First-principles data

| formula | symmetry | case | theory | remark | result |
|---|---|---|---|---|---|
| diamond cubic Si | Fd-3m | C on Si's site next to interstitial Co, charge 0, C2v symmetry, local vibrational mode: the 3rd highest of 3 found about its light atoms | RPBE at r2SCAN's lattice | further local modes may be missing | vibrational wavenumber in the harmonic approximation using a cell with 64 sites and a single k point 591 cm^-1 |
| α-quartz O2Si | No. 154 | Li-C pair (Li_{i}–C_{Si}), charge +1, C2 symmetry, local vibrational mode: the highest of 3, in a phonon gap | DFT-r2SCAN | its lab check passed, but had no case like this | harmonic frequency 984 cm^-1; harmonic LVM frequency (defect carbon as ¹³C instead of ¹²C) 968 cm^-1 |